Calculated properties

Compound	Case	Functional	Remark	Cumulative average reaction energy up to this coverage, starting from zero [eV]
4H-SiC(11-20) with 1.9 H per nm² adsorbed onto the initially bare surface	reaction H(g) → H(surface), 1.07 nm² surface cell	r²SCAN+rVV10	this method missed its lab check on metals	-3.60